Mo_6 cluster adsorbed on a freestanding MoS2 monolayer with a top-side S vacancy concentration of 1/16, most stable structure located, not reacted with the substrate / DFT (PBEsol) (remark: the same calculation in r2SCAN+rVV10 missed its lab check) / excess energy per atom relative to the bulk metal 2.12 eV / cluster binding energy per atom with respect to atoms in vacuum (> 0 if bound) 5.00 eV
Co_4/CH3–Si(111) (one CH3 on each top-layer Si atom), most stable structure located, not reacted with the substrate / r2SCAN+rVV10 (remark: this method missed its lab check; may include a change of the surface itself; an atom lies within the surface; rests on an intact structure that is metastable against reacting with the surface; the reference is hcp Co, though this method puts fcc lower) / excess energy per atom relative to the bulk metal 1.86 eV
a 2-atom Rh cluster on α-cristobalite SiO2(101) with 2.4 OSiMe3 and 2.4 OH per nm², lowest form found, unreacted with the surface / rev-vdW-DF2 (remark: the same calculation in r2SCAN+rVV10 missed its lab check; may include a change of the surface itself; an atom lies within the surface; rests on an intact structure that is metastable against reacting with the surface; the flat form isn't level) / excess energy per atom relative to the bulk metal 3.57 eV / cluster binding energy per atom with respect to atoms in vacuum (> 0 if bound) 2.55 eV
Cu_5 on clean Ge(100)-p(2×2) with buckled dimers, most stable structure located, not reacted with the substrate / DFT (PBEsol) (remark: the same calculation in r2SCAN+rVV10 missed its lab check; may include a change of the surface itself; an atom lies within the surface) / excess energy per atom relative to the bulk metal 0.70 eV / cluster binding energy per atom with respect to atoms in vacuum (> 0 if bound) 3.38 eV / fragmentation energy, N → 3 + 2 atoms, both fragments adsorbed -0.43 eV